Simulation summary

| Compound | Space group | System | Functional | Remark | Result | expt. |
|---|---|---|---|---|---|---|
| trigonal Ta2W3Ru4 | P-3m1 | - | BEEF-vdW | - | ΔHf 0.04 eV/atom | - |
| Na2SrPbI6 | R3 | - | SCAN | doubtful: it includes the strain energy of another functional's geometry | ΔHf -1.49 eV/atom | - |
| InB4Sb5 | Imm2 | - | PBEsol | - | V/N 20.3 Å^3/atom | - |
| tetragonal ordered CaS0.5Se0.5 | P-4m2 | - | GW (G0W0@PBE) | - | calculated minimum vertical band gap 4.641 eV | - |
| Ag2Pd2SnSb | P4mm | - | HSE06 | - | near-Fermi-level density of states (DOS, window half-width ≈ 0.2 eV) 0.340 states/eV per atom | - |
| Pd5Ge2Si3 | P4/mmm | on the lattice of Ru5Ge2Si3 | HSE06 | - | near-Fermi-level density of states (DOS, window half-width ≈ 0.2 eV) 0.239 states/eV per atom | - |
| MnPt3 | Pm-3m | on the lattice of MnFe3 | OFR2 | - | net spin moment 1.01 μ_B/atom | unstrained MnPt3 (Cu3Au type, Pm-3m): saturation moment per atom 1.03 μB (77 K) |
| orthorhombic ordered Sn0.125Si0.875 | Cmm2 | - | PET-OMAD-S (machine-learned potential) | - | bulk elastic modulus 73 GPa | - |